First-principles data

amorphous InGaZnO4 (a-InGaZnO4), O atom (of a hydroxyl; neighbours Ga at 2.01 Å (which has 5 O), In at 2.18 Å (4 O); H at 0.986 Å; 0.99 Å from the defect) at interstitial H (charge -1; as a hydroxyl; nearest metals Zn at 2.3 Å, Ga at 2.3 Å, In at 2.6 Å, Ga at 2.7 Å and Ga at 3.2 Å) by r2SCAN ΔSCF (remark: a learned potential made the glass; it may ionize in a larger cell; metals trap two of the electrons, and in HSE06 such forms are almost never as stable as charge +1; includes a lasting rearrangement of the glass; without the cell's charged background, about 0.2 eV higher per unit of positive charge) => O 1s core-level shift (CLS) from the mean O binding energy in the pristine film 0.87 eV